DFT results

formula & system & theory & remark & result \\
\hline
clean Ru(0001) & reaction Ru(tmm)(CO)3 → C7H5O3Ru* + H* (by C-H scission; Ru(tmm)(CO)3 = tricarbonyl(trimethylenemethane)ruthenium) at a full inhibitor layer of acetone (bound by acetone → C3H5O* + ½ H2; 4.4 per nm²), less one molecule per cell,, 1.57 nm² cell, gas at 10 Pa & transition-state theory on optB88-vdW//r2SCAN+rVV10 & not checked against measurements; a lower path may exist; an unconfirmed saddle; no path to this product was searched; the inhibitors move aside, over an unknown barrier; with estimated vibrations & log10 of the net rate per site in s⁻¹ at 150 °C, ignoring competing reactions -0.8; log10 of the net rate per site in s⁻¹ at 250 °C, ignoring competing reactions -0.9; log10 of the net rate per site in s⁻¹ at 350 °C, ignoring competing reactions -0.9 \\
α-cristobalite SiO2(101) slab terminated with chlorine at 4.9 atoms/nm² & bis(ethylbenzene)molybdenum adsorbed, 1.63 nm² cell & transition-state theory on optB88-vdW//r2SCAN+rVV10 & not checked against measurements & Arrhenius activation energy of molecular desorption at 250 °C 0.77 eV; log10 k_des (k_des in s⁻¹) for desorption of the intact molecule at 150 °C 8.8; log10 k_des (k_des in s⁻¹) for desorption of the intact molecule at 250 °C 10.6; log10 k_des (k_des in s⁻¹) for desorption of the intact molecule at 350 °C 11.8; log10 k_des (k_des in s⁻¹) for desorption of the intact molecule at 450 °C 12.6 \\
clean W(110) & reaction Hf(NMe2)4 → Hf(NMe2)3* + NMe2* (Hf(NMe2)4 = tetrakis(dimethylamido)hafnium) at a full inhibitor layer of phenol (bound by phenol → C6H5O* + ½ H2; 2.7 per nm²), 1.48 nm² cell & r2SCAN+rVV10 & - & reacting Hf-N distance at the transition state 2.86 Å; reacting N-W distance at the transition state 2.33 Å \\
Mo(110), with half a layer of O in threefold hollows (2×1) & reaction [C6H6N]* + HfCl4 → Cl* + [C6H6N]HfCl3* at a full inhibitor layer of aniline (bound by aniline → C6H6N* + ½ H2; 3.9 per nm²), 1.82 nm² cell & rev-vdW-DF2//r2SCAN+rVV10 & not checked against measurements; the top may be a constrained point on the way into the layer & ETS − E(separated reactants) 0.97 eV \\
OH-terminated amorphous HfO2 (6.7 OH nm⁻²) & reaction O-H* + HfCl4 → O-HfCl3* + HCl at a full inhibitor layer of benzoic acid (bound by PhCOOH + OH* → C7H5O2* + H2O; 5.0 per nm²), 1.19 nm² cell, gas at 10 Pa & transition-state theory on rev-vdW-DF2//r2SCAN+rVV10 & not checked against measurements; from a constrained structure, not a true saddle; one patch of a glass that a learned potential made; the final products' energy is unknown; with estimated vibrations & log10 of the net rate per site in s⁻¹ at 150 °C, ignoring competing reactions -47.2; log10 of the net rate per site in s⁻¹ at 250 °C, ignoring competing reactions -38.4; log10 of the net rate per site in s⁻¹ at 350 °C, ignoring competing reactions -32.4 \\
amorphous Si3N4 with 4.3 NH2 and 4.3 NH per nm² & bis(ethylcyclopentadienyl)ruthenium adsorbed on a full inhibitor layer of (3-aminopropyl)triethoxysilane (bound by APTES → SiC9H22NO3* + H*; 1.7 per nm²), less one molecule per cell,, 1.16 nm² cell & optB88-vdW//r2SCAN+rVV10 & not checked against measurements; one patch of a glass that a learned potential made; the slab has a lower form & molecular adsorption energy, E(surface + molecule) − E(surface) − E(molecule) -1.51 eV \\
bare TiN(100) surface & trihydrido(trimethylamine)aluminium adsorbed, 1.16 nm² cell & r2SCAN+rVV10 & its electronic state is in doubt & shortest Al–N distance between the molecule and the surface (Al in the molecule, N in the surface) 1.99 Å; shortest H–Ti distance between the molecule and the surface (H in the molecule, Ti in the surface) 1.93 Å; percentage elongation of the most stretched Al-N bond of the adsorbate 5 %; Bader net charge of the adsorbate 0.13 e \\
amorphous WO3 with 4.1 OH per nm² (a model of tungsten's native oxide) & reaction O-[C6H11]* + Ru(EtCp)2 → O-Ru(EtCp)* + [C6H11]EtCp (Ru(EtCp)2 = bis(ethylcyclopentadienyl)ruthenium) at a full inhibitor layer of 3-hexyne (bound by hexyne + H* → C6H11*; 2.7 per nm²), less one molecule per cell,, 1.46 nm² cell & HSE06-D3(BJ)//r2SCAN+rVV10 & not checked against measurements; from a constrained structure, not a true saddle; one patch of a glass that a learned potential made & ETS − E(separated reactants) 4.63 eV; activation barrier relative to the adsorbed state 5.65 eV \\
Si(100)-(2×1) surface with one NH2 and one H per dimer and all NH2 groups aligned on one side of the row & reaction Si-H* + Ru(tmm)(CO)3 → Si-Ru(CO)3(tmm·H)* (Ru(tmm)(CO)3 = tricarbonyl(trimethylenemethane)ruthenium) at a full inhibitor layer of butanethiol (bound by BuSH + NH2* → C4H9S* + NH3; 3.4 per nm²), less one molecule per cell,, 1.18 nm² cell, gas at 10 Pa & transition-state theory on HSE06-D3(BJ)//r2SCAN+rVV10 & not checked against measurements; its electronic state is in doubt; with estimated vibrations & activation energy for reaction out of the adsorbed state from the Arrhenius equation at 250 °C 1.63 eV; lg(k/s⁻¹) for the reaction starting from the adsorbed state, 250 °C -3.3; log10 of the back-reaction rate constant in s⁻¹ at 250 °C -0.2; log10 of the one-way (forward) rate per site in s⁻¹ at 250 °C, with no reverse reaction -12.1 \\
amorphous Ta2O5 with 4.7 OH per nm², carrying the product of O-H* + Ru(acac)3 → O-Ru(acac)2* + Hacac & reaction Ru(acac)2* + H2 → RuH(acac)* + Hacac, 1.27 nm² cell & r2SCAN+rVV10 & not checked against measurements; a structure isn't fully relaxed; one patch of a glass that a learned potential made; the slab has a lower form & reaction energy with the products still adsorbed, referenced to the separated reactants 0.57 eV; net reaction energy with reactants and products at infinite separation 1.27 eV \\
clean tungsten-terminated WC(0001) & reaction Ru(tmm)(CO)3 → C7H5O3Ru* + H* (by C-H scission; Ru(tmm)(CO)3 = tricarbonyl(trimethylenemethane)ruthenium), 0.88 nm² cell & RPBE//r2SCAN+rVV10 & not checked against measurements & reaction energy with the products still adsorbed, referenced to the separated reactants -3.51 eV \\
bare Cu(110) & MoCl5 adsorbed on a full inhibitor layer of aniline (bound by aniline → C6H6N* + ½ H2; 3.7 per nm²), less one molecule per cell,, 1.08 nm² cell & r2SCAN+rVV10 & - & shortest Cl–Cu distance between the molecule and the surface (Cl in the molecule, Cu in the surface) 2.21 Å; minimum interatomic distance between Mo of the adsorbed molecule and N of the inhibitor layer 1.98 Å; height of the precursor Mo atom above the topmost heavy atom of the undisturbed layer -1.7 Å; Bader net charge of the adsorbate -1.09 e \\
amorphous Al2O3 with 7.2 F per nm² & bis(ethylcyclopentadienyl)ruthenium adsorbed, 1.11 nm² cell & optB88-vdW//r2SCAN+rVV10 & not checked against measurements; one patch of a glass that a learned potential made; the slab has a lower form & molecular adsorption energy, E(surface + molecule) − E(surface) − E(molecule) -1.41 eV \\
4H-SiC(0001) surface with each outermost Si atom capped by a single H & reaction Si-H* + MoF6 → Si-F* + MoHF5, 0.98 nm² cell & r2SCAN+rVV10 & this method missed its lab check on barriers; on the hexagonally stacked one of this polytype's two terraces & ETS − E(separated reactants) 1.06 eV \\
2×1 reconstruction of Ge(100) saturated with one H per dimer atom, compared against amorphous SiO2 carrying 4.1 OH per nm² & initial uptake of MoOCl4 with no inhibitor, precursor at 10 Pa & transition-state theory on r2SCAN+rVV10 (no better than guessing on published processes) & this method missed its lab check on sticking probabilities; first steps on ideal surfaces, not a film's selectivity; one patch of a glass that a learned potential made; the slab has a lower form; this approach missed its lab check on selectivity; uptake on H-terminated Ge may be too low & log10 of the ratio of the uptake rate on H-terminated Ge to that on SiO2 at 250 °C -3.6; log10 of the ratio of the uptake rate on H-terminated Ge to that on SiO2 at 400 °C -2.8; log10 of the ratio of the uptake rate on H-terminated Ge to that on SiO2 at 550 °C -2.1 \\
native oxide of molybdenum, modeled as amorphous MoO3 with 4.1 OH per nm² & bis(ethylcyclopentadienyl)ruthenium adsorbed on a full inhibitor layer of ethanol (bound by EtOH + OH* → C2H5O* + H2O; 3.4 per nm²), 1.46 nm² cell & transition-state theory on rev-vdW-DF2//r2SCAN+rVV10 & not checked against measurements; its electronic state is in doubt; one patch of a glass that a learned potential made; with estimated vibrations & Arrhenius activation energy of molecular desorption at 250 °C 0.76 eV; log10 k_des (k_des in s⁻¹) for desorption of the intact molecule at 150 °C 9.1; log10 k_des (k_des in s⁻¹) for desorption of the intact molecule at 250 °C 10.9; log10 k_des (k_des in s⁻¹) for desorption of the intact molecule at 350 °C 12.1 \\
bare cubic TaN(100), distorted & reaction Ru(EtCp)(dmpd) → C14H19Ru* + H* (by C-H scission, with the H going to the surface's N; Ru(EtCp)(dmpd) = (2,4-dimethylpentadienyl)(ethylcyclopentadienyl)ruthenium), 1.54 nm² cell & r2SCAN+rVV10 & this method missed its lab check on barriers; a higher saddle may lie on the way; a structure isn't fully relaxed; crowded by its periodic images; its electronic state is in doubt; the adsorbed molecule has a nearly broken bond; the ideal slab's distortion is peculiar to this cell & activation barrier relative to the adsorbed state 1.67 eV \\
amorphous Si2N2O surface model with NH2, OH and NH groups at respective areal densities of 1.7, 3.4 and 3.4 nm⁻² & reaction N-H* + Hf(MeCp)2Me(OMe) → N-Hf(MeCp)2Me* + MeOH (Hf(MeCp)2Me(OMe) = methoxo(methyl)bis(methylcyclopentadienyl)hafnium), 1.18 nm² cell & r2SCAN+rVV10 & one patch of a glass that a learned potential made; the slab has a lower form & transition-state Bader charge of the reacting N atom -1.73 e; transition-state Bader charge of the reacting H atom 0.57 e; transition-state Bader charge of the reacting Hf atom 2.25 e; transition-state Bader charge of the reacting O atom -1.22 e \\
clean Pt(111) & tricarbonyl(trimethylenemethane)ruthenium adsorbed on a full inhibitor layer of 3-hexyne (bound by hexyne → C6H9* + ½ H2; 3.0 per nm²), 1.67 nm² cell & rev-vdW-DF2//r2SCAN+rVV10 & not checked against measurements & molecular adsorption energy, E(surface + molecule) − E(surface) − E(molecule) -0.54 eV \\
Si0.5Ge0.5(100) carrying OH on the Si and H on the Ge of each dimer, alternately on either side of the row & reaction Ge-H* + MoO2Cl2 → Ge-(MoO2Cl2·H)*, 1.22 nm² cell & r2SCAN+rVV10 & one random arrangement of the alloy & final-state (FS) bond length of the new H–Mo bond 1.71 Å; final-state (FS) bond length of the new O–Ge bond 1.91 Å \\